DFT results

Rh(cyclo[C(CHCH3)CHCHCHCH])(chd) adsorbed on Rh(111), chd: 1,3-cyclohexadiene | rev-vdW-DF2 | shortest adsorbate-surface Rh-Rh bond length: 2.40 Å | d(C_ads–Rh_surf), shortest: 2.08 Å | maximum C-C bond length within the adsorbate: 1.53 Å | longest rhodium-carbon bond length in the adsorbate: 2.18 Å
non-crystalline MoO3 bearing 4.1 surface OH per nm² as a stand-in for the native oxide of Mo metal in comparison with non-crystalline SiO2 bearing 4.1 surface OH per nm², initial uptake of HfCl4 after the inhibitor butylphosphonic acid (100 Pa; a full layer wherever it stays), precursor pressure of 10 Pa | transition-state theory on r2SCAN+rVV10 (no better than guessing on published processes) (remark: this method missed its lab check on sticking probabilities; first steps on ideal surfaces, not a film's selectivity; one patch of a glass that a learned potential made; the slab has a lower form; this approach missed its lab check on selectivity; uptake on SiO2 may be too high; uptake on oxidised Mo is rough) | log₁₀ of the uptake-rate ratio of oxidized Mo to SiO2 at 150 °C: 0.0 | log₁₀ of the uptake-rate ratio of oxidized Mo to SiO2 at 250 °C: 0.0 | log₁₀ of the uptake-rate ratio of oxidized Mo to SiO2 at 350 °C: 0.0
ClF3 on an a-Al2O3 slab with a surface density of 7.2 F per nm², not dissociated, surface concentration 0.90E14 cm-2 | r2SCAN+rVV10 (remark: partly dissociated, with a bond stretched by over 18%; one small patch, and a learned potential made the glass; the surface is metastable, as it has a lower form; a bond of the surface opens) | E_def(surface): 1.00 eV | adsorbate contribution to the deformation energy: 0.79 eV | interaction energy of adsorbate and substrate frozen in their adsorbed geometries: -3.29 eV | change in nonlocal dispersion energy on adsorption: -0.20 eV | ΔZPE_ads: 0.04 eV | maximum harmonic frequency of the adsorbate: 738 cm^-1
unsupported (001) nanosheet comprising 4 cationic layers of antipolar Pbca-Hf0.5Zr0.5O2, Miller indices referred to a 10.0 × 5.2 × 5.1 Å cell, alternating Hf and Zr planes, clean surface | r2SCAN+rVV10 (remark: not checked against measurements) | σ_surf along the 5.24 Å cell vector (tension-positive convention): 0.58 N/m | surface stress σs perpendicular to the 5.24 Å cell vector (negative if compressive): 0.84 N/m | abs. shear surface stress (along the 5.24 Å cell axis): 0.00 N/m
alpha-quartz GeO2, interstitial B atom | r2SCAN with HSE06 band edges (remark: a lower state may be missing) | most positive stable charge state: 3 e | lowest stable defect charge state: -1 e
reaction AlH2(Cp)* → AlH(Cp)* + H* on Al-terminated θ-CuAl2(001) | r2SCAN+rVV10//rev-vdW-DF2 (remark: this method puts whole depositions too far uphill) | ΔE_rxn (species adsorbed separately): 0.34 eV
intermediate of the gas-phase ligand exchange Ru(Me-amd)2(CO)2 + BH3 → RuH(Me-amd)(CO)2 + BH2N(C(CH3)(NCH3))(CH3), singlet, with both the old and the new bonds; Me-amd: N,N'-dimethylacetamidinate | PW6B95-D3(BJ)//ωB97X-D3(BJ) (remark: not checked against measurements) | enthalpy change from the free reactants at 298 K: -196.4 kJ/mol
amorphous ternary oxide containing gallium and zinc in a mole ratio of 1 to 5, hydroxyl's O at interstitial H (charge -1; with two electrons trapped on metals) | HSE06 ΔSCF on r2SCAN geometries (remark: a learned potential made the glass; some sites may ionize in a larger cell; most sites include a lasting rearrangement of the glass; most sites are probably less stable than at charge +1) | dispersion (1 s.d.) of oxygen 1s core-level shifts among 8 sites: 0.55 eV
pristine Ru(0001), tetraisopropoxohafnium adsorbed on a full inhibitor layer of aniline (bound by aniline → C6H6N* + ½ H2; 1.9 per nm²), less one molecule per cell,, surface cell area 1.57 nm² | rev-vdW-DF2//r2SCAN+rVV10 (remark: not checked against measurements) | adsorption energy of the intact molecule, negative when bound: -2.09 eV
polar Pca2₁ phase of HfO2 with 6.25 cat.% Ti, εxx = εyy = -3% referred to the polar phase's (001) plane, this phase's own lowest-energy orientation, one SQS realization, Hf30Ti2O64 | GGA-PBEsol (remark: not checked against measurements) | shortest cell edge in the pseudocubic setting: 4.849 Å | middle pseudocubic lattice parameter: 5.062 Å | longest cell edge in the pseudocubic setting: 5.270 Å
(001) SnF4, reaction Sn* + F* + SiI4(g) → SnI* + SiFI3(g) at a top Sn atom (originally bonded to 6 F), 1.65 nm² supercell | ωB97M-V//r2SCAN+rVV10 (remark: not checked against measurements) | reaction energy of ligand uptake: -1.29 eV
cubic NiSi2 [Fm-3m] | PBEsol on rescaled r2SCAN geometries | bulk N(EF): 0.290 states/(eV atom)